| Formula | Symmetry | Case | Functional | Remark | Result |
|---|---|---|---|---|---|
| cobalt (Co) | P6₃/mmc | freestanding [21̄1̄0]-oriented nanowire, 0.61 nm in diameter,, 7 atoms per unit cell | GGA-PBEsol | a lower magnetic state may have been missed | largest atomic magnetic moment 1.85 μB; lowest atomic magnetic moment (negative if opposed to the largest) 1.64 μB; net sum of the atomic magnetic moments (per 7-atom cell) 12.33 μB |
| CoSi | P213 | free-standing 1.24 nm thick (110) film, 24 atomic layers, both faces Si-terminated and cut 0.58 Å above the next Co/Si layer | PBEsol on rescaled r²SCAN geometries | functionals differ widely on its moments | largest atomic magnetic moment 0.26 μB; lowest atomic magnetic moment (negative if opposed to the largest) 0.00 μB; net sum of the atomic magnetic moments (per 32-atom cell) 1.34 μB |
| Os | P63/mmc | free-standing 0.96 nm diameter [2-1-10] nanowire, 14 atoms per repeat | RPBE on rescaled r²SCAN geometries | functionals differ widely on its moments | largest atomic magnetic moment 0.00 μB |
| ruthenium metal (Ru) | P6₃/mmc | freestanding (101̄0) thin film (t = 0.23 nm), 2-atomic-layer slab, Ru-terminated on both sides with an unrelaxed first interlayer spacing of 0.78 Å | RPBE on rescaled r²SCAN geometries | the relaxation wasn't fully converged | largest atomic magnetic moment 0.95 μB; net sum of the atomic magnetic moments (per 2-atom cell) 1.90 μB |
| rhodium metal (Rh) | Fm3̄m | freestanding (111) thin film (t = 0.66 nm), 3 layers of atoms, upper face decorated with ordered nitrogen adatoms at an areal density of 8 nm⁻² | r²SCAN | magnetic here, unlike the bulk, perhaps spuriously; functionals differ widely on its moments; the adsorbed layer is unstable against desorbing as molecules | largest atomic magnetic moment 0.22 μB; lowest atomic magnetic moment (negative if opposed to the largest) -0.02 μB; net sum of the atomic magnetic moments (per 7-atom cell) 0.59 μB |